Simulation summary

With r²SCAN, we obtain for CaMg4Au2 in P42/mnm a second-order elastic constant C11 of 71.3 GPa, a second-order elastic constant C12 of 38.1 GPa, a second-order elastic constant C13 of 53.3 GPa, a second-order elastic constant C33 of 76.4 GPa, a second-order elastic constant C44 of 36.4 GPa and a second-order elastic constant C66 of 25.8 GPa.
Calculations on Cu2TiSe3 in C2/m with r²SCAN yield a second-order elastic constant C11 of 116 GPa, a second-order elastic constant C12 of 37.9 GPa, a second-order elastic constant C13 of 28.7 GPa, a second-order elastic constant C22 of 115 GPa, a second-order elastic constant C23 of 40.2 GPa and a second-order elastic constant C33 of 86.5 GPa.
Calculations on K2PdS8O26 in #2 with r²SCAN yield a second-order elastic constant C11 of 34.9 GPa, a second-order elastic constant C12 of 6.0 GPa, a second-order elastic constant C13 of 14.3 GPa, a second-order elastic constant C22 of 17.3 GPa, a second-order elastic constant C23 of 8.3 GPa and a second-order elastic constant C33 of 35.2 GPa.
Calculations on La3Ag3Al8 in #71 with r²SCAN yield a second-order elastic constant C44 of 66.6 GPa, a second-order elastic constant C55 of 50.9 GPa and a second-order elastic constant C66 of 73.4 GPa.
Calculations on MoPt2GeSi2 in #26 with r²SCAN yield a second-order elastic constant C11 of 309 GPa, a second-order elastic constant C12 of 150 GPa, a second-order elastic constant C13 of 138 GPa, a second-order elastic constant C22 of 330 GPa, a second-order elastic constant C23 of 105 GPa and a second-order elastic constant C33 of 333 GPa.
With r²SCAN, we obtain for CaHf(SO4)3 in #161 a second-order elastic constant C11 of 100 GPa, a second-order elastic constant C12 of 48.4 GPa, a second-order elastic constant C13 of 72.3 GPa, a second-order elastic constant C33 of 81.1 GPa, a second-order elastic constant C44 of 48.3 GPa and a second-order elastic constant C14 of -19.2 GPa.
With r²SCAN, we obtain for YHfAg6 in #25 a second-order elastic constant C44 of 38.0 GPa, a second-order elastic constant C55 of 25.9 GPa and a second-order elastic constant C66 of 29.4 GPa.
With r²SCAN, we obtain for Pd9InSn2 in #123 a second-order elastic constant C11 of 199 GPa, a second-order elastic constant C12 of 149 GPa, a second-order elastic constant C13 of 146 GPa, a second-order elastic constant C33 of 199 GPa, a second-order elastic constant C44 of 71.8 GPa and a second-order elastic constant C66 of 72.2 GPa.
With r²SCAN, we obtain for Hf2AlGe4 in #115 a second-order elastic constant C11 of 177 GPa, a second-order elastic constant C12 of 100 GPa, a second-order elastic constant C13 of 74.4 GPa, a second-order elastic constant C33 of 145 GPa, a second-order elastic constant C44 of 73.2 GPa and a second-order elastic constant C66 of 95.6 GPa.
Calculations on Ba2GaBiP in #11 with r2SCAN+rVV10 yield a second-order elastic constant C11 of 47.3 GPa, a second-order elastic constant C12 of 12.4 GPa, a second-order elastic constant C13 of 20.3 GPa, a second-order elastic constant C22 of 36.2 GPa, a second-order elastic constant C23 of 26.2 GPa and a second-order elastic constant C33 of 55.4 GPa.
Calculations on BaSrAs in #11 with r2SCAN+rVV10 (remark: elastically unstable) yield a second-order elastic constant C11 of 21.6 GPa, a second-order elastic constant C12 of 4.2 GPa, a second-order elastic constant C13 of 5.6 GPa, a second-order elastic constant C22 of 35.7 GPa, a second-order elastic constant C23 of 11.2 GPa and a second-order elastic constant C33 of 37.0 GPa.
Calculations on Sc6CoAl2 in #189 with r²SCAN yield a second-order elastic constant C11 of 120 GPa, a second-order elastic constant C12 of 61.4 GPa, a second-order elastic constant C13 of 47.6 GPa, a second-order elastic constant C33 of 114 GPa and a second-order elastic constant C44 of 53.4 GPa.
Calculations on CoSeS in #31 with r²SCAN yield a second-order elastic constant C44 of 69.3 GPa, a second-order elastic constant C55 of 59.2 GPa and a second-order elastic constant C66 of 33.7 GPa.
With r²SCAN, we obtain for Sc6Si2PSe3 in #12 a second-order elastic constant C11 of 183 GPa, a second-order elastic constant C12 of 35.3 GPa, a second-order elastic constant C13 of 37.4 GPa, a second-order elastic constant C22 of 153 GPa, a second-order elastic constant C23 of 64.5 GPa and a second-order elastic constant C33 of 154 GPa.
With r²SCAN, we obtain for Fe5Co6Ga in #71 a second-order elastic constant C11 of 384 GPa, a second-order elastic constant C12 of 150 GPa, a second-order elastic constant C13 of 79.6 GPa, a second-order elastic constant C22 of 308 GPa, a second-order elastic constant C23 of 148 GPa and a second-order elastic constant C33 of 378 GPa.
Calculations on Y4ZrAl5 in #123 with r²SCAN yield a second-order elastic constant C11 of 80.6 GPa, a second-order elastic constant C12 of 75.0 GPa, a second-order elastic constant C13 of 56.9 GPa, a second-order elastic constant C33 of 99.4 GPa, a second-order elastic constant C44 of 68.0 GPa and a second-order elastic constant C66 of 72.6 GPa.